First-principles data

GGA-PBEsol predicts that a stepped Al(100) surface with a single Ti adatom at a close-packed step (remark: the same calculation in r2SCAN+rVV10 missed its lab check on metal adatoms; the adatom is metastable, as it's lower once it enters or rearranges the surface) has a step-foot adsorption energy, E_ads = E(slab+atom) − E(slab) − E(atom) of -4.696 eV.